## (101)-oriented alpha-cristobalite SiO2 with a silanol number of 4.9 OH/nm2 (all single silanols), reaction O-AlCl2* + H2 → O-AlHCl* + HCl (co-reactant's ligand exchange; following O-H* + AlCl3 → O-AlCl2* + HCl; the grafted Al is bonded to one O and one OH of the surface), 1.63 nm² cell
HSE06-D3(BJ)//r²SCAN+rVV10 results
theoretical gap of the thin slab with its surface states (before the step): 7.32 eV
highest occupied level of the slab (before the step, relative to vacuum): -9.05 eV
lowest unoccupied level of the slab (before the step, relative to vacuum): -1.74 eV
theoretical gap of the thin slab with its surface states (at the transition state): 6.65 eV
theoretical gap of the thin slab with its surface states (after the step, with any gaseous product gone): 6.98 eV
highest occupied level of the slab (after the step, with any gaseous product gone, relative to vacuum): -8.55 eV

## aqueous conversion of [La(C2H4O7P2)(H2O)5]⁻ (square antiprismatic, singlet, ligand bound by 3 phosphoryl O, protonated at alcohol O) to [La(C2H4O7P2)(H2O)4]⁻ (capped trigonal prismatic, singlet, ligand bound by 3 phosphoryl O, protonated at alcohol O), balanced by liquid water; ligand, in any protonation state: 1-hydroxyethane-1,1-diphosphonate
ωB97M-V/SMD//B3LYP-D4 with 12 explicit outer waters and a learned potential's vibrations results
remark: not checked against measurements; unsure by about 10 kJ/mol
standard Gibbs energy change at 25 °C: 16.0 kJ/mol

## baddeleyite-type HfO2, Ca_{Hf}–V_{O}, on the O site with 3 Hf neighbours at a mean 2.08 Å, net spin 0 μB at charge 0 and 1 μB at charge -1, in a metastable form at charge -1
HISS results
remark: from an extrapolated curve; such barriers missed their lab check, and real ones can be far lower
classical capture barrier from the configuration-coordinate curves (electron capture at charge 0): 0.00 eV

## one Br atom on free-standing monolayer 1H-MoS2 with O in place of one S of the upper face
r²SCAN+rVV10 results
remark: r2SCAN+rVV10 missed the one such barrier measured; bonds of the sheet break open; new bonds form within the sheet
energy relative to the free atom (at the transition state for passing through): 7.89 eV
energy relative to ½ Br2 (at the transition state for passing through): 9.04 eV
energy relative to an adatom on the pristine sheet (at the transition state for passing through): 8.60 eV

## bulk SiGe (F-43m) in which S substitutes for 6.25% of the Ge (N_S = 1.5×10²¹ cm⁻³), ordered alloy, periodic array of neutral dopants, at the undoped r2SCAN lattice, no spin-orbit coupling
TASK on r²SCAN geometries results
remark: not checked against measurements; its carriers are neither clearly free nor bound
energy of the conduction valley at L relative to the band edge (undoped host): 0.541 eV

## In-Ga-O in the amorphous phase (In:Ga at. ratio 3:1), O atom (neighbours Ga at 1.93 Å (which has 6 O), Ga at 1.98 Å (5 O), In at 2.24 Å (6 O), In at 2.27 Å (6 O)), defect-free, quenched sample 8, 1 eV broadening, energy scale calibrated to ZnO's measured peak
r²SCAN with half a core hole results
remark: not checked against measurements; a learned potential made the glass
peak cross-section of the O K-edge absorption (1st of 3 peaks): 0.98 Mb
peak cross-section of the O K-edge absorption (2nd of 3 peaks): 0.89 Mb
peak cross-section of the O K-edge absorption (3rd of 3 peaks): 1.06 Mb

## MgO, B_{Mg}–B_{Mg}, charge +2, Ci symmetry, local vibrational mode: the 7th highest of 8, shared by the defect's B and B
r²SCAN results
remark: its lab check passed, but had no case like this
isotope shift of the harmonic wavenumber (¹⁰B in place of ¹¹B at both of the defect's B): 21.9 cm-1

## bare β-Si3N4 (0001) surface, surface Si atom (bonded to H and 3 N; 0.3 Å below the adsorbate-free surface's top heavy atom) beside reacted SiH2(NEt2)2 (split into C8H21N2Si (on N and Si) and H (on Si)), coverage 0.67 per nm²
HSE06 ΔSCF on r²SCAN+rVV10 geometries results
remark: its lab check passed, but had no case like this; the surface is metastable, as it has a lower form; other products may be lower
core-level Si 2p3/2 binding energy (from the vacuum level of the adsorbate-free surface, calibrated to one measured line): 107.01 eV
core-level Si 2p3/2 binding-energy shift (relative to the substrate's own line): 0.20 eV